Task: estimate the SevenNet-0 (machine-learned potential) result for KLaSiCO6 [Pmn21].
Answer: enthalpy of formation -2.39 eV atom⁻¹

Task: estimate the r2SCAN+D3(BJ) result for zinc-blende CSn (remark: doubtful: it includes the strain energy of another functional's geometry).
Answer: enthalpy of formation 0.67 eV atom⁻¹

Q: What does PET-OMat-S (machine-learned potential) give for C3GeSi3Sn [P3m1, #156]?
A: The enthalpy of formation is 0.37 eV atom⁻¹.

Task: estimate the PET-OMAD-S (machine-learned potential) result for AlGaSe3 [Cm, #8].
Answer: enthalpy of formation -0.62 eV atom⁻¹

Q: What does SevenNet-l3i5 (machine-learned potential) give for PbSe2Sn3Te2 [I4/mmm, #139]?
A: The enthalpy of formation is -0.37 eV atom⁻¹.

Task: estimate the PET-OMAD-S (machine-learned potential) result for Sc2InAlN4 [C2/m].
Answer: enthalpy of formation -1.26 eV atom⁻¹

Q: What does MACE-MPA-0+D3(BJ) (machine-learned potential) give for an atomically thin sheet of Hf2S3Se [Cm, #8] (layer number N = 1)?
A: The enthalpy of formation is -1.52 eV atom⁻¹.

Task: estimate the MACE-MPA-0 (machine-learned potential) result for a sheet of PbSO3.
Answer: enthalpy of formation -1.36 eV atom⁻¹

Q: What does PBE+D3(BJ) give for Mo2NbS8W [Cm, #8]?
A: The enthalpy of formation is -1.05 eV atom⁻¹.

Task: estimate the DFT-LDA result for an atomically thin sheet of Mo2ReS8W [Pm, #6] (layer number N = 1) (remark: doubtful: it includes the strain energy of another functional's geometry).
Answer: enthalpy of formation -0.86 eV atom⁻¹

Task: estimate the PET-MAD-S 1.6 (machine-learned potential) result for Cs2Pd3S4 [Fmmm, #69].
Answer: enthalpy of formation -0.92 eV atom⁻¹

Task: estimate the PW91 result for LaO6ScY2 [R3, #146] (remark: doubtful: it includes the strain energy of another functional's geometry).
Answer: enthalpy of formation -3.60 eV atom⁻¹

Q: What does GGA-PBE give for AsMnO4 [Cmcm, #63]?
A: The enthalpy of formation is -1.36 eV atom⁻¹.

Task: estimate the r²SCAN result for B2V3 [P4/mbm, #127].
Answer: enthalpy of formation -0.79 eV atom⁻¹
In the lab, B2V3 (P4/mbm) shows a formation enthalpy of -72.6 kcal/mol, or -0.63 eV/atom (298 K).

Task: estimate the DFT-LDA result for Ga2Al2SbAs3 [Cm] (remark: doubtful: it includes the strain energy of another functional's geometry).
Answer: enthalpy of formation -0.32 eV atom⁻¹

Q: What does PET-MAD-S 1.6 (machine-learned potential) give for CsRb3Ba4I12 [Pm]?
A: The enthalpy of formation is -2.12 eV atom⁻¹.

Task: estimate the SCAN result for Ge2HfO8Sn [P-1, #2] (remark: doubtful: it includes the strain energy of another functional's geometry).
Answer: enthalpy of formation -2.33 eV atom⁻¹

Q: What does rev-vdW-DF2 give for 4H-NbSe2 (remark: doubtful: it includes the strain energy of another functional's geometry)?
A: The enthalpy of formation is -0.85 eV atom⁻¹.

Task: estimate the SCAN result for BaC4N4S4Sr [C2, #5] (remark: doubtful: it includes the strain energy of another functional's geometry).
Answer: enthalpy of formation -0.63 eV atom⁻¹

Q: What does DFT-LDA give for an atomically thin sheet of InSb3Te6 [Cm, #8] (layer number N = 1)?
A: The enthalpy of formation is -0.09 eV atom⁻¹.

Q: What does WC give for Ag3AsCa3P2 [P-62m, #189]?
A: The enthalpy of formation is -0.86 eV atom⁻¹.

Q: What does r²SCAN give for NbTaTe8 [P422, #89] (remark: doubtful: it includes the strain energy of another functional's geometry)?
A: The enthalpy of formation is -0.30 eV atom⁻¹.

Q: What does GGA-PBE give for LiIn2 [P-3m1]?
A: The enthalpy of formation is -0.16 eV atom⁻¹.

Task: estimate the GGA-PBE result for Pb4Se5Sn [R-3m, #166] (remark: doubtful: it includes the strain energy of another functional's geometry).
Answer: enthalpy of formation -0.54 eV atom⁻¹